Q: What does PET-MAD-S 1.6 (machine-learned potential) give for W5Mo2 in R-3m, No. 166 (in the Ta2W5 lattice)?
A: The bulk modulus is 205 GPa.

Q: What does PBEsol give for CoIrRu in P3m1, No. 156 (under an applied pressure of 8 GPa)?
A: The density of states within about 0.2 eV of the Fermi level is 1.049 states/eV per atom, the spin polarisation near the Fermi level is 2.24 %, the largest spin moment on one atom is 1.438 μB and the orbital moment of the most magnetic element is 0.079 μB.

Task: estimate the optPBE-vdW result for RhCoCl6 in R-3, No. 148.
Answer: density of states within about 0.2 eV of the Fermi level 0.914 states/eV per atom, spin polarisation near the Fermi level -30.03 % and largest spin moment on one atom 2.442 μB

Task: estimate the PBEsol result for Ga3ZnMg2Sr2Si4 in Cm, No. 8.
Answer: lowest optical phonon at the zone centre (negative if imaginary) 81.01 cm⁻¹

Q: What does HSE06+D3(BJ) give for C4H6 in C2/m?
A: The calculated band gap is 6.09 eV.

Task: estimate the TM result for Hf3PtS8 in P-3m1 (on the lattice of Hf3PtSe8).
Answer: calculated smallest direct gap 1.425 eV

Task: estimate the LDA result for AlGa3BN5 in R3m, No. 160.
Answer: calculated smallest direct gap 2.600 eV

Q: What does MACE-MPA-0 (machine-learned potential) give for BiAg3O4 in P-43m, No. 215?
A: The lowest optical phonon at the zone centre (negative if imaginary) is 29.35 cm⁻¹.